First-principles data

Compound  Symmetry  Functional  Result
LaOs2Si2Yb  #99  r2SCAN meta-GGA  mean atomic volume 20.5 Å^3/atom
FeO6Sr2W  #2  r²SCAN+U  distance to the convex hull 0.0 meV/atom; mass density 6.71 g cm⁻³
Sc4P3S  Cmmm  r2SCAN meta-GGA  (ρλ)_max (worst transport axis) 22.2 ×10⁻¹⁶ Ω m²
BaCsCuF6  #12  r2SCAN meta-GGA  distance to the convex hull 49 meV/atom; atomisation energy per atom 4.16 eV/atom; mass density 4.39 g cm⁻³
MnAuZn2  I4/mmm  r2SCAN meta-GGA  magnetic moment at the Mn site 4.01 μ_B; magnetic moment at the Au site 0.05 μ_B; magnetic moment at the Zn site -0.03 μ_B
Al2Au6Pd  #12  r2SCAN meta-GGA  Pd 4d PDOS at E_F (states/eV/Pd atom) 0.24; Au 5d PDOS at E_F (states/eV/Au atom) 0.092; Al 3p PDOS at E_F (states/eV/Al atom) 0.36
B2BaO13S3  #62  r2SCAN meta-GGA  average Ba Bader charge 1.75 e; average B Bader charge 2.46 e; average S Bader charge 4.09 e; average O Bader charge -1.46 e
Pd3Hg  I4/mmm  r2SCAN meta-GGA  ratio of absorption cross-section to particle volume for a small sphere suspended in water at wavelengths of 400 to 700 nm 20 μm²/μm³; ratio of absorption cross-section to particle volume for a small sphere suspended in water at wavelengths of 700 to 1350 nm 4.4 μm²/μm³